Calculated properties

film of In(101) on La₂SiO₅(100) | r2SCAN+rVV10 (remark: this method failed a lab check: a work of adhesion's change between two substrates) | work of separation W_sep 0.860 J/m^2 | metal–substrate work of adhesion Wa (not exceeding 2σ_metal) 0.859 J/m^2
I4/mmm WSi2(001) on P63/mmc La(0001) | r2SCAN+rVV10 | work of separation W_sep 3.57 J/m^2 | minimum interfacial distance 2.89 angstrom | contact potential difference Φ(WSi₂) − Φ(La) 1.23 eV